According to r2SCAN meta-GGA, the (010) surface of GeSiO4 (Cmmm) (6.1 Å film) has a mean NN distance of 1.771 Å, a separation of the film's two opposite outermost atomic planes of 5.580 Å and a minimum interatomic distance of 1.679 Å.

At the DFT (PBE) level, the (010) surface of monoclinic ZrO2 (5.2-Å-thick slab) shows a mean NN distance of 1.974 Å, a separation of the film's two opposite outermost atomic planes of 4.144 Å and a minimum interatomic distance of 1.928 Å.